First-principles data

Calculations on PtAl5 (I4/mcm) with r2SCAN yield a lattice constant a of 6.362 Å and a lattice constant c of 9.932 Å.
With PBEsol+D3(BJ), we obtain for K substituting for Cs in CsMg2Zn2As3 (P-4m2) (1 in 4) (remark: doubtful: it includes the strain energy of another functional's geometry) a substitution energy of 0.47 eV.
Calculations on a film, in (110) orientation, of As1 Rh1 Ti1 (slab thickness of about 8 Å, surface indexed in the ordered cell) with PBEsol yield a lattice constant a of 4.118 Å, a lattice constant b of 5.824 Å, a mean distance to the nearest neighbour of 2.446 Å and a height between the outermost atoms of 6.372 Å.
With WC, we obtain for Cs3RbTeSSe4 (Cm) (remark: doubtful: it includes the strain energy of another functional's geometry) an energy of formation of -0.81 eV per atom.
With r2SCAN, we obtain for a (1 0 0)-oriented surface of Ag1 Au2 Mn1 (I-4m2) (film 4.0 angstroms in thickness) (remark: doubtful) a density of states within about 0.2 eV of the Fermi level of 0.409 states/eV per atom and a spin polarisation near the Fermi level of -5.24 %.
Calculations on a (1 1 0)-oriented surface of La1 Pd2 Sn2 (C2/m) (film 13.0 angstroms in thickness) with HSE06 (remark: doubtful: it includes the strain energy of another functional's geometry) yield a surface energy of 1.13 J/m².
With r2SCAN, we obtain for a (1 0 0)-oriented surface of Al1 Ni1 Rh1 Y2 (Imm2) (film 6.2 angstroms in thickness) a mean distance to the nearest neighbour of 2.575 Å, a distance between the film's outermost nuclei of 4.191 Å and a shortest distance between two atoms of 2.397 Å.
Calculations on La1 Nb1 O1 P1 (P4/nmm) with SevenNet-l3i5 (machine-learned potential) yield an elastic constant C44 of 27.61 GPa, a Poisson's ratio (Hill average) of 0.296, a longitudinal speed of sound in a polycrystal of 4.482 km/s, a transverse speed of sound in a polycrystal of 2.411 km/s and an elastic Debye temperature of 299.2 K.